Calculated properties

| compound | space group | method | remark | ΔH_mix relative to WO3 (P4/nmm) and WS3 (P4/nmm) [meV atom⁻¹] |
|---|---|---|---|---|
| WS2O | Cmme, orthorhombic | r2SCAN | doubtful: the cell and its end members may not have kept one structure | -22.48 |